| Compound | Space group | Method | Result |
|---|---|---|---|
| HfMn | Pm-3m | r²SCAN | interband ε2 (0.5 eV) 25; interband ε2 (0.75 eV) 14; interband ε2 (1 eV) 13; interband ε2 (1.25 eV) 12; interband ε2 (1.5 eV) 8.1; interband ε2 (2 eV) 6.1 |
| La2ZrNi9 | R-3m | r²SCAN | interband ε2 (3 eV) 16; interband ε2 (5 eV) 9.2 |
| Ti3Ni12Sn | P4/mmm | r²SCAN | interband ε2 (0.5 eV) 13; interband ε2 (0.75 eV) 42; interband ε2 (1 eV) 47; interband ε2 (1.25 eV) 55; interband ε2 (1.5 eV) 56; interband ε2 (2 eV) 36 |
| SrGaZr2N4 | Cmcm | r²SCAN | interband ε2 (3 eV) 2.0; interband ε2 (5 eV) 5.7 |
| Sc2Mg6Zr | P6/mmm | r²SCAN | interband ε2 (3 eV) 4.9; interband ε2 (5 eV) 7.1 |
| VRuRhGe | I-4m2 | r²SCAN | interband ε2 (0.5 eV) 56; interband ε2 (0.75 eV) 32; interband ε2 (1 eV) 21; interband ε2 (1.25 eV) 22; interband ε2 (1.5 eV) 27; interband ε2 (2 eV) 33 |
| La2Pd3AgSi4 | P-4m2 | r²SCAN | interband ε2 (3 eV) 8.7; interband ε2 (5 eV) 7.1 |
| LaIr6Ge4 | P-6m2 | r²SCAN | interband ε2 (3 eV) 18; interband ε2 (5 eV) 10 |
| Mg3AgAu2 | P4/mmm | r²SCAN | interband ε2 (0.5 eV) 37; interband ε2 (0.75 eV) 28; interband ε2 (1 eV) 24; interband ε2 (1.25 eV) 25; interband ε2 (1.5 eV) 21; interband ε2 (2 eV) 14 |
| ScPd | Cmcm | r²SCAN | interband ε2 (3 eV) 8.6; interband ε2 (5 eV) 12 |
| Ca2Au3In | Imm2 | r²SCAN | interband ε2 (3 eV) 5.3; interband ε2 (5 eV) 4.9 |
| AgPdF5 | Immm | r²SCAN | interband ε2 (3 eV) 1.8; interband ε2 (5 eV) 1.1 |
| Y8AsP3Te4 | R-3m | r²SCAN+rVV10 | interband ε2 (3 eV) 6.8; interband ε2 (5 eV) 9.9 |
| NbAl2 | Cmmm | r²SCAN | interband ε2 (3 eV) 16; interband ε2 (5 eV) 11 |
| Ba2Pt3Ga | Pmm2 | r²SCAN | interband ε2 (3 eV) 10; interband ε2 (5 eV) 5.4 |
| Sr4Pd2Bi5 | P2/m | r²SCAN+rVV10 | interband ε2 (3 eV) 11; interband ε2 (5 eV) 5.6 |
| Cr2NiIr2 | C2/m | r²SCAN | interband ε2 (3 eV) 22; interband ε2 (5 eV) 8.1 |
| Zr5Ru4Zn | P4/mmm | r²SCAN | interband ε2 (3 eV) 18; interband ε2 (5 eV) 13 |
| Sc2HfGa6 | P6/mmm | r²SCAN | interband ε2 (3 eV) 21; interband ε2 (5 eV) 12 |
| SrNiSiN | P4/nmm | r²SCAN | interband ε2 (3 eV) 6.1; interband ε2 (5 eV) 4.3 |
| LiAu2Zn2 | C2/m | r²SCAN | interband ε2 (3 eV) 7.9; interband ε2 (5 eV) 3.8 |
| Mg4Pd15Zn | P4/mmm | r²SCAN | interband ε2 (0.5 eV) 79; interband ε2 (0.75 eV) 51; interband ε2 (1 eV) 25; interband ε2 (1.25 eV) 17; interband ε2 (1.5 eV) 17; interband ε2 (2 eV) 17 |
| FeNi4Rh | P6/mmm | r²SCAN | interband ε2 (3 eV) 14; interband ε2 (5 eV) 4.8 |
| manganese disulphide | Pnnm | r²SCAN | interband ε2 (0.5 eV) 35; interband ε2 (0.75 eV) 44; interband ε2 (1 eV) 24; interband ε2 (1.25 eV) 15; interband ε2 (1.5 eV) 12; interband ε2 (2 eV) 14 |